First-principles data

- Ca2As2O7 (space group No. 92), (101) surface: r²SCAN specific surface energy 0.7 J/m2
- (SF6)(F2) (space group No. 2), (01-1) surface: r2SCAN+rVV10 specific surface energy 0.1 J/m2
- Mg3BeGa8Te16 (space group No. 81), (112) surface: r²SCAN specific surface energy 0.4 J/m2
- Tc2Si (space group I4/mmm), (103) surface: r²SCAN specific surface energy 2.3 J/m2
- ScTi3N4 (space group No. 65), (010) surface: r²SCAN specific surface energy 1.4 J/m2
- HfGe2N4 (space group P4122), (103) surface: r²SCAN (remark: may be polar) specific surface energy 1.6 J/m2
- Nb13VAlB30 (space group P-6m2), (10-12) surface: r²SCAN specific surface energy 2.5 J/m2
- Sc2ZrRe5 (space group No. 166), (10-11) surface: r²SCAN specific surface energy 2.7 J/m2
- In3AsSe3 (space group Pmm2), (122) surface: r2SCAN+rVV10 specific surface energy 0.6 J/m2
- TiIrGe (space group No. 62), (100) surface: r²SCAN specific surface energy 1.8 J/m2
- K4Zn2OS3 (space group No. 8), (101) surface: r²SCAN specific surface energy 0.3 J/m2
- RePt4 (space group No. 87), (231) surface: r²SCAN specific surface energy 2.3 J/m2
- ScZr2TaSnC3 (space group No. 186), (0001) surface: r²SCAN specific surface energy 1.8 J/m2
- Rb2BaSiO4 (space group No. 198), (110) surface: r²SCAN specific surface energy 0.5 J/m2
- Sm3SbO7 (space group No. 63), (001) surface: r²SCAN specific surface energy 1.3 J/m2
- Cs4TeO5 (space group I4), (110) surface: r²SCAN specific surface energy 0.2 J/m2
- SnTe (space group No. 160), (10-11) surface: r2SCAN+rVV10 specific surface energy 0.4 J/m2
- Cs2NiTe2 (space group No. 65), (110) surface, treated as non-magnetic: r2SCAN+rVV10 specific surface energy 0.3 J/m2
- SnSi9 (space group No. 82), (310) surface: r²SCAN specific surface energy 1.5 J/m2
- Mg2SnS4 (space group Pnma), (100) surface: r²SCAN specific surface energy 0.5 J/m2
- (CO2)2(SO3) (space group No. 4), (102) surface: r2SCAN+rVV10 specific surface energy 0.1 J/m2
- TiGeSi10N16 (space group No. 6), (30-1) surface: r²SCAN (remark: may be polar) specific surface energy 2.2 J/m2
- KBaScMoO6 (space group No. 129), (102) surface: r²SCAN specific surface energy 1.0 J/m2
- K2OsO3 (space group No. 71), (001) surface: r2SCAN+rVV10 specific surface energy 0.3 J/m2